Calculated properties

PBEsol ΔSCF on r2SCAN+rVV10 geometries predicts that a Cl atom (bonded to Ti) of intact adsorbed TiCl4 on bare anatase TiO2(101) (coverage 0.86 per nm²) (remark: not checked against measurements) has a Cl 2p3/2 core-level shift (CLS) from the line of Cl bound to Ti in gas-phase TiCl4 of -2.60 eV.

PBEsol ΔSCF on r2SCAN+rVV10 geometries predicts that a Cl atom (bonded to Ta, and to Si of the surface; Cl-Ta 2.85 Å, Cl-surface Si 2.08 Å) of intact adsorbed TaCl5 on bare (0001)-oriented β-Si3N4 surface (adsorption density 0.67 nm⁻²) (remark: not checked against measurements; the surface is metastable, as it has a lower form; partly dissociated, with a bond stretched by over 18%) has a Cl 2p3/2 core-level shift vs. the mean of the 5 Cl atoms bonded to Ta in gas-phase TaCl5 of -0.14 eV.

r2SCAN ΔSCF on r2SCAN+rVV10 geometries gives a Cl atom (bonded to Ga of the surface) of reacted AlCl3 (split into AlCl2 (on Ga and N) and Cl (on Ga)) on GaN(10-10) (clean surface) (adsorption density 1.01 nm⁻²) (remark: not checked against measurements; other products may be lower) a Cl 2p3/2 core-level shift (CLS) from the line of Cl bound to Al in gas-phase AlCl3 of -3.37 eV, a ΔBE_initial(Cl 2p3/2) vs. Cl bonded to Al in AlCl3(g) of -1.40 eV and a Cl 2p3/2 BE shift due to final-state effects, referenced to Cl bound to Al in AlCl3 vapor of -1.97 eV.

HSE06 ΔSCF on r2SCAN+rVV10 geometries gives a Cl atom (bonded to Ga of the surface) of reacted AlCl3 (split into AlCl2 (on Ga and O) and Cl (on Ga)) on bare β-Ga2O3(010) (coverage 0.73 per nm²) (remark: not checked against measurements; the surface is metastable, as it has a lower form; other products may be lower) a Cl 2p3/2 core-level shift (CLS) from the line of Cl bound to Al in gas-phase AlCl3 of -2.18 eV.

HSE06 ΔSCF on r2SCAN+rVV10 geometries gives a Cl atom (in Cl2Si; bonded to Si, and to Al of the surface; Cl-Si 2.17 Å, Cl-surface Al 2.39 Å) of the adsorbed product of the step SiCl3* → SiCl2* + Cl* (earlier: Si2Cl6 dissociates at its bond to SiCl3; SiCl3 = trichlorosilyl) on bare α-Al2O3(0001) (coverage 0.73 per nm²) (remark: not checked against measurements; the product may have lower forms) a Cl 2p3/2 core-level shift (CLS) from the line of Cl bound to Si in gas-phase Si2Cl6 of -0.49 eV.

HSE06 ΔSCF on r2SCAN+rVV10 geometries gives a Cl atom (in AlCl2; bonded to Al) of reacted AlCl3 (split into AlCl2 (on Hf and O) and Cl (on Hf)) on clean monoclinic HfO2(001) surface (adsorption density 0.95 nm⁻²) (remark: not checked against measurements; the surface is metastable, as it has a lower form; other products may be lower) a Cl 2p3/2 core-level shift (CLS) from the line of Cl bound to Al in gas-phase AlCl3 of -2.45 eV.

r2SCAN ΔSCF on r2SCAN+rVV10 geometries predicts that a Cl atom (in Cl2Si; bonded to Si; one of 2 alike) of reacted SiCl2 (turned into Cl2HOSi (with OH from the slab, on Si)) on Si(100)-(2×1), with one OH and one H on each dimer, and every OH on the same side of the row (coverage 0.85 per nm²) (remark: not checked against measurements; the surface is metastable, as it has a lower form; other products may be lower) has a Cl 2p3/2 core-level shift (CLS) from the line of Cl bound to Si in gas-phase SiCl2 of -1.97 eV, a ΔBE_initial(Cl 2p3/2) vs. Cl bonded to Si in SiCl2(g) of -0.60 eV and a Cl 2p3/2 BE shift due to final-state effects, referenced to Cl bound to Si in SiCl2 vapor of -1.37 eV.

RPBE ΔSCF on r2SCAN+rVV10 geometries predicts that a Cl atom (bonded to Ta, and to Ti of the surface; one of 4 alike) of intact adsorbed TaCl5 on clean C54-TiSi2(001) (adsorption density 0.64 nm⁻²) (remark: not checked against measurements; the thin slab distorts; the surface is metastable, as it has a lower form; at best metastable, as a reacted form is lower) has a ΔEB(Cl 2p3/2) + Φ(adsorbate-free surface), relative to the average over 5 Cl bonded to Ta in gaseous TaCl5 of -3.56 eV.

all-electron r2SCAN ΔSCF on r2SCAN+rVV10 geometries gives a Cl atom (bonded to Si; one of 6 alike) of gaseous hexachlorodisilane (Si2Cl6) (in the isolated-molecule limit) a Cl 2p3/2 core-level shift (CLS) from the line of Cl bound to H in gas-phase HCl of -0.89 eV.

r2SCAN ΔSCF on r2SCAN+rVV10 geometries predicts that a Cl atom (bonded to Si) of intact adsorbed SiHCl3 on clean monoclinic ZrO2(-111) surface (adsorption density 0.75 nm⁻²) (remark: not checked against measurements; at best metastable, as a reacted form is lower) has a Cl 2p3/2 core-level shift (CLS) from the line of Cl bound to Si in gas-phase SiHCl3 of -2.47 eV, a ΔBE_initial(Cl 2p3/2) vs. Cl bonded to Si in SiHCl3(g) of -1.11 eV and a Cl 2p3/2 BE shift due to final-state effects, referenced to Cl bound to Si in SiHCl3 vapor of -1.36 eV.

HSE06 ΔSCF on r2SCAN+rVV10 geometries predicts that a Cl atom (in Cl3Si; bonded to Si; one of 3 alike) of the adsorbed product of the step O-H* + SiCl4 → O-SiCl3* + HCl on hydroxylated wurtzite ZnO(10-10), with 3.0 terminal OH, 3.0 bridging OH and 3.0 H2O per nm² (coverage 0.75 per nm²) (remark: not checked against measurements; the product may have lower forms) has a Cl 2p3/2 core-level shift (CLS) from the line of Cl bound to Si in gas-phase SiCl4 of -1.83 eV.

HSE06 ΔSCF on r2SCAN+rVV10 geometries predicts that a Cl atom (bonded to 2 In of the surface) of reacted TaCl5 (split into Cl4Ta (on In and O) and Cl (on In)) on clean bixbyite In2O3(111) surface (adsorption density 0.56 nm⁻²) (remark: not checked against measurements; other products may be lower) has a Cl 2p3/2 core-level shift vs. the mean of the 5 Cl atoms bonded to Ta in gas-phase TaCl5 of -2.63 eV.